Simulation summary

[HSE06] wurtzite Al0.75Sc0.25N with Gd on 16.7% of the cation sites, stress-free, one quasi-random Al28Sc12Gd8N48 cell: static permittivity perpendicular to c (at fixed strain) = 10.30, static permittivity along c (at fixed strain) = 14.14
[r²SCAN] wurtzite AlN alloyed with Zn and Zr at 16.7% and 16.7% of the cation sites, respectively, relaxed lattice parameters and positions (zero stress), one Al32Zn8Zr8N48 SQS, no configurational averaging: static permittivity perpendicular to c (at fixed strain) = 10.10, static permittivity along c (at fixed strain) = 13.90
[LDA] wurtzite AlN alloyed with In and Gd at 16.7% and 16.7% of the cation sites, respectively, relaxed lattice parameters and positions (zero stress), one Al32In8Gd8N48 SQS, no configurational averaging: static permittivity perpendicular to c (at fixed strain) = 10.32, static permittivity along c (at fixed strain) = 12.21
[PBEsol] wurtzite GaN with Li on 4.17% of the cation sites and Zr on 8.33% of the cation sites, stress-free, one quasi-random Ga42Zr4Li2N48 cell (remark: not checked against measurements): static permittivity perpendicular to c (at fixed strain) = 10.87, static permittivity along c (at fixed strain) = 12.61
[LDA] wurtzite GaN alloyed with Ca and Ta at 16.7% and 8.33% of the cation sites, respectively, relaxed lattice parameters and positions (zero stress), one Ga36Ca8Ta4N48 SQS, no configurational averaging (remark: not checked against measurements): static permittivity perpendicular to c (at fixed strain) = 11.27, static permittivity along c (at fixed strain) = 12.74
[r²SCAN] wurtzite GaN containing 50 at.% scandium relative to total cations, relaxed lattice parameters and positions (zero stress), one Ga24Sc24N48 SQS, no configurational averaging (remark: not checked against measurements): static permittivity perpendicular to c (at fixed strain) = 11.15, static permittivity along c (at fixed strain) = 15.33
[PBEsol] wurtzite GaN alloyed with Sc at 25% of cation sites, where Sc-containing and Sc-free basal cation planes alternate, Ga36Sc12N48 cell at its equilibrium lattice parameters (remark: not checked against measurements): static permittivity perpendicular to c (at fixed strain) = 11.19, static permittivity along c (at fixed strain) = 12.59
[HSE06] wurtzite GaN containing 4.17 at.% lanthanum relative to total cations, relaxed lattice parameters and positions (zero stress), one Ga46La2N48 SQS, no configurational averaging (remark: not checked against measurements): static permittivity perpendicular to c (at fixed strain) = 9.98, static permittivity along c (at fixed strain) = 11.12
[LDA] wurtzite GaN containing 8.33 at.% lanthanum relative to total cations, film orientation (0001), -3% biaxial strain, Ga44La4N48 simulation cell, one quasi-random structure (remark: not checked against measurements): static permittivity perpendicular to c (at fixed strain) = 10.86, static permittivity along c (at fixed strain) = 12.38
[r2SCAN+rVV10] wurtzite Al0.67Sc0.33N doped with Be on 18.8% of cation sites and charge-compensated by vacancies on 6.25% of the N sites, relaxed lattice parameters and positions (zero stress), one Al23Sc16Be9N45 SQS, no configurational averaging: static permittivity perpendicular to c (at fixed strain) = 9.77, static permittivity along c (at fixed strain) = 15.75
[r2SCAN+rVV10] wz-AlN containing Mg and Zr at overall cation-site fractions of 12.5% and 12.5%, with both dopants limited to every other (0001) cation layer, Al36Mg6Zr6N48 cell at its equilibrium lattice parameters: static permittivity perpendicular to c (at fixed strain) = 9.17, static permittivity along c (at fixed strain) = 10.90
[r2SCAN+rVV10] wurtzite GaN doped with Mg on 18.8% of cation sites and charge-compensated by vacancies on 6.25% of the N sites, relaxed lattice parameters and positions (zero stress), one Ga39Mg9N45 SQS, no configurational averaging (remark: not checked against measurements): static permittivity perpendicular to c (at fixed strain) = 9.70, static permittivity along c (at fixed strain) = 10.68
[HSE06] wurtzite AlN with Li on 8.33% of the cation sites and V on 8.33% of the cation sites, stress-free, one quasi-random Al40Li4V4N48 cell (remark: only r2SCAN+rVV10 found the lowest electronic state): static permittivity perpendicular to c (at fixed strain) = 9.92, static permittivity along c (at fixed strain) = 22.52
[r²SCAN] Si-doped wurtzite GaN with Si on 6.25% of cation sites and charge-compensating vacancies on 2.08% of cation sites, relaxed lattice parameters and positions (zero stress), one Ga44Si3N48 SQS, no configurational averaging (remark: not checked against measurements): static permittivity perpendicular to c (at fixed strain) = 9.71, static permittivity along c (at fixed strain) = 10.64
[PBEsol] wurtzite GaN alloyed with Li and Si at 4.17% and 8.33% of the cation sites, respectively, relaxed lattice parameters and positions (zero stress), one Ga42Si4Li2N48 SQS, no configurational averaging (remark: not checked against measurements): static permittivity perpendicular to c (at fixed strain) = 10.16, static permittivity along c (at fixed strain) = 11.20
[r²SCAN] wurtzite AlN with Dy on 16.7% of the cation sites, stress-free, one quasi-random Al40Dy8N48 cell: static permittivity perpendicular to c (at fixed strain) = 9.14, static permittivity along c (at fixed strain) = 11.25